TASK predicts that tetragonal Cl2 I2 K2 Mg1 [I4/mmm, no. 139] has a hole eff. mass (directional harmonic avg.) of 1.467 m0.
HSE06 predicts that Mg3Mn3Se4Te2 [P3m1] (+2% biaxial strain in the (0001) plane) (remark: not the ground state) has a perpendicular strain ε_⊥ along the (0001) normal of -1.656 %.
HSE06 predicts that Cd4HgZnS6 [P3m1] (on the lattice of Cd4HgZnSe6) has a lowest optical-branch frequency at the BZ center (negative for an imaginary mode) of 25.95 1/cm.
PBEsol predicts that Sn5S2Te3 [Cm] (remark: without LO-TO splitting) has a highest phonon wavenumber at q = 0 (without LO–TO splitting) of 207 1/cm.
optB88-vdW predicts that cubic Ag1 Ga1 Mg1 Rh1 [F4̄3m, no. 216] has a volume of 16 A^3/atom.
HISS predicts that trigonal Fe2 Si1 [P3̄m1, no. 164] (+1% biaxial strain parallel to (0001)) (remark: doubtful) has an E_strained − E_unstrained of 2.773 meV atom⁻¹ and an average in-plane stress (tensile positive) of 3.644 GPa.
MVS predicts that orthorhombic Al1 Ga1 S2 Se2 Sr1 [Ama2, no. 40] has a hole eff. mass (directional harmonic avg.) of 0.793 m0.
rev-vdW-DF2 predicts that monoclinic S1 Sc4 Se1 Te4 [Pm, no. 6] (remark: doubtful: it includes the strain energy of another functional's geometry) has an E_f of -1.4 eV/atom.
PBEsol gives tetragonal ordered Hg₀.₈Zn₀.₂S [I4̄m2, no. 119] (+0.5% [100] uniaxial strain) a lowest optical-branch frequency at the BZ center (negative for an imaginary mode) of 21.74 1/cm.
PBEsol predicts that hexagonal Ga1 Ir1 Nb1 [P6̄2m, no. 189] has an E_f of -0.6 eV/atom.
PET-OMAD-S (machine-learned potential) gives Y3InCu4O8 [R-3m] an elastic Debye temperature θ_D of 373.2 K.
HSE06 predicts that tetragonal ordered MgSe₀.₄Te₀.₆ [I4̄m2, no. 119] (+1.6% [001] uniaxial strain) has a computed direct gap E_g,dir of 2.986 eV.
MACE-MPA-0 (machine-learned potential) predicts that tetragonal Al2 Cs1 K1 Si2 [P4mm, no. 99] has a lowest optical-branch frequency at the BZ center (negative for an imaginary mode) of 68.18 1/cm.
HSE06 gives monoclinic K1 Rb1 S4 Sb2 [C2, no. 5] (+1.6% biaxial strain in (001), no Poisson relaxation) a lowest optical-branch frequency at the BZ center (negative for an imaginary mode) of 41.72 1/cm.
PBEsol gives orthorhombic C1 Ge3 Pb1 Si3 [Amm2, no. 38] (+1.5% biaxial strain parallel to (010)) a lowest optical-branch frequency at the BZ center (negative for an imaginary mode) of 42.66 1/cm.
MS2 gives tetragonal Al6 Co4 Mo1 W1 [I4/mmm, no. 139] a net spin moment of 0.2 Bohr magnetons per atom.